[r2SCAN+D4+SOC] BaSI [C2/m], (010) surface, 12.7 Å film (remark: doubtful: it includes the strain energy of another functional's geometry): specific surface energy = 0.3 J m-2
[MACE-MPA-0 (machine-learned potential)] orthorhombic ScTaCo2Bi2 [Pmn21], (100) facet, 8.6 Å film: specific surface energy = 1.2 J m-2
[MACE-MPA-0 (machine-learned potential)] RuCoNi [Pmm2], (010) surface, 8.9 Å film: specific surface energy = 2.5 J m-2
[PET-OMAD-S (machine-learned potential)] In2GaN3 [P-3m1], (10-10) surface, 8.3 Å film: specific surface energy = 1.9 J m-2
[SevenNet-0 (machine-learned potential)] monoclinic Na2TiNi2S4 [C2/m], (010) facet, 3.5 Å film: specific surface energy = 0.3 J m-2
[DFT (PBEsol)] Pb3SSeTe [P21/m], (110) surface, 7.7 Å film: specific surface energy = 0.3 J m-2
[PET-OMat-S (machine-learned potential)] orthorhombic V5Mn6Si [Cmmm], (010) facet, 6.0 Å film: specific surface energy = 3.0 J m-2
[PET-OMat-S (machine-learned potential)] NaCl-type thorium nitride, (001) facet, 15.4 Å film: specific surface energy = 0.9 J m-2
[optPBE-vdW] tetragonal Ta3Pt4 [I4/mmm], (110) facet, 7.1 Å film (remark: doubtful: it includes the strain energy of another functional's geometry): specific surface energy = 1.9 J m-2
[SevenNet-l3i5 (machine-learned potential)] tetragonal rutile vanadium(IV) oxide, (110) facet, 9.6 Å film: specific surface energy = 0.6 J m-2
[DFT (r2SCAN)] tetragonal Zr4AuAs [P4/mcc], (101) facet, 6.3 Å film: specific surface energy = 1.7 J m-2
[PET-OMat-S (machine-learned potential)] hexagonal Ti6BP2 [P-62m], (10-10) facet, 5.6 Å film: specific surface energy = 2.0 J m-2
[DFT-LDA] YNi2Al2 [I4/mmm], (100) surface, 5.9 Å film (remark: doubtful: it includes the strain energy of another functional's geometry): specific surface energy = 1.8 J m-2
[PET-OMat-S (machine-learned potential)] orthorhombic BaCaSn [Pnma], (001) facet, 19.1 Å film: specific surface energy = 0.5 J m-2
[hybrid DFT (HSE06)] monoclinic InHBr [C2/m], (010) facet, 13.1 Å film (remark: doubtful: it includes the strain energy of another functional's geometry): specific surface energy = 0.1 J m-2
[DFT (PBEsol)] rhombohedral MnHgSe2 [R-3m], (11-20) facet, 6.7 Å film: specific surface energy = 0.5 J m-2
[DFT (r2SCAN)] orthorhombic Si2CGe [Fmm2], (100) facet, 3.5 Å film: specific surface energy = 1.2 J m-2
[PET-MAD-S 1.6 (machine-learned potential)] Pb4SnSSe4 [R3m], (11-20) surface, 4.3 Å film: specific surface energy = 0.2 J m-2
[HSEsol] MgAgCl3 [R-3], (10-11) surface, 10.7 Å film (remark: doubtful: it includes the strain energy of another functional's geometry): specific surface energy = 0.3 J m-2
[PET-OMat-S (machine-learned potential)] L12 Pt3Sn [Pm-3m], (111) surface, 11.6 Å film: specific surface energy = 1.1 J m-2
[DFT (r2SCAN)] MnFeGa [I4mm], (110) surface, 5.5 Å film (remark: doubtful): specific surface energy = 1.4 J m-2
[optB88-vdW] tetragonal LaPtPdAl2 [P4/nmm], (100) facet, 8.7 Å film (remark: doubtful: it includes the strain energy of another functional's geometry): specific surface energy = 1.4 J m-2
[MS1] tetragonal Ti5Pd [P4/mmm], (110) facet, 4.1 Å film (remark: doubtful: it includes the strain energy of another functional's geometry): specific surface energy = 1.8 J m-2
[hybrid DFT (HSE06)] rhombohedral barium hexafluoroplumbate(IV) [R-3], (11-20) facet, 11.1 Å film: specific surface energy = 0.2 J m-2
[PET-OMat-S (machine-learned potential)] Pt2Ni [I4/mmm], (001) surface, 16.5 Å film: specific surface energy = 1.8 J m-2
[MACE-MPA-0 (machine-learned potential)] CdGeO3 perovskite [Pnma], (100) surface, 10.6 Å film (remark: doubtful: the cells may differ in a second way, such as a distortion that only some of them made, so their differences needn't come from the stated change): specific surface energy = 0.6 J m-2
[DFT (PBEsol)] tetragonal KAgC2 [P4/mmm], (110) facet, 9.0 Å film: specific surface energy = 0.2 J m-2
[optB88-vdW] tetragonal FeCu8 [I4/mmm], (110) facet, 10.7 Å film (remark: not the ground state; doubtful: it includes the strain energy of another functional's geometry): specific surface energy = 1.9 J m-2
[DFT-LDA] Sc6RuP2 [P-62m], (10-10) surface, 12.4 Å film (remark: doubtful: it includes the strain energy of another functional's geometry): specific surface energy = 1.3 J m-2
[r2SCAN+SOC] orthorhombic Pt6Cu5Al [Cmmm], (010) facet, 5.9 Å film (remark: doubtful: it includes the strain energy of another functional's geometry): specific surface energy = 2.0 J m-2
[PET-OMat-S (machine-learned potential)] orthorhombic ScTi5Co6 [Immm], (001) facet, 12.6 Å film: specific surface energy = 1.9 J m-2
[optB88-vdW] SrO2 [Immm], (100) surface, 10.5 Å film (remark: doubtful: it includes the strain energy of another functional's geometry): specific surface energy = 1.0 J m-2